First-principles data

Calculations on the etch step *In + *OH + HF(g) + NH3(g) → *In-F + H2O(g) + NH3(g) (HF turning OH into H2O, with NH3 as the proton's relay) on bixbyite In2O3(111) hydroxylated with 3.4 bridging OH nm⁻² (simulation box with 1.78 nm² in-plane area) with HSE06-D3(BJ)//r2SCAN+rVV10 (remark: not checked against measurements; a better way to the gas may need less; includes a rearrangement after desorption) yield an energy required to desorb both gaseous products of 1.80 eV.

Calculations on the etch step (*O)Si(CH3)3 + HF(g) + HF(g) → (*O)SiF(CH3)2 + CH4(g) + HF(g) (HF replacing CH3, with a second HF as the proton's relay) on trimethylsilylated α-cristobalite SiO2(101) with 2.4 OSiMe3 and 2.4 OH per nm² (periodic surface cell, 1.63 nm² in area) with HSE06-D3(BJ)//r2SCAN+rVV10 (remark: not checked against measurements; a better way to the gas may need less) yield an E_des of both gaseous products of 0.45 eV.

With r2SCAN+rVV10, we obtain for the etch step *Ga + *OH + HCl(g) + H2O(g) → *Ga-Cl + H2O(g) + H2O(g) (HCl turning OH into H2O, with H2O as the proton's relay) on hydroxylated β-Ga2O3(010), with 5.8 terminal OH and 5.8 bridging OH per nm² (1.37 nm² cell) (remark: not checked against measurements; a better way to the gas may need less) an energy required to desorb both gaseous products of 2.09 eV.